Calculations on AuSiAs [R3m] with r²SCAN yield a lattice constant a of 3.649 angstrom, a lattice parameter c of 17.67 angstrom, a mass density of 7.334 g/cm3 and an average distance from each atom to its closest neighbor of 2.334 angstrom.